First-principles data

r2SCAN+rVV10 run on Ca3AlSb3 (Pnma) finished: volume per atom = 29.3 A^3/atom
r2SCAN run on BaCr2SnS5 (P2_1/c, no. 14) finished: formation enthalpy = -1.24 eV per atom
r2SCAN+U+rVV10 run on Sn3VO5 (P1, no. 1) (remark: the magnetic order is undecided) finished: magnetic moment = 0.00 μB/atom
r2SCAN run on Nb2In (P-3m1, no. 164) finished: formation enthalpy = 0.03 eV per atom
r2SCAN+rVV10 run on TiMn3RuP4 (P21/m) finished: volume per atom = 14.1 A^3/atom
r2SCAN run on BaSr5As3 (P-1, no. 2) finished: volume per atom = 36.0 A^3/atom
r2SCAN+rVV10 run on Zn3SnO5 (Pmn2_1, no. 31) finished: density = 6.23 g/cm^3, cohesive energy (E_coh) = 4.27 eV per atom
HSE06 run on MgVSiO4 (P4_122, no. 91) finished: calculated E_g (direct) = 4.00 eV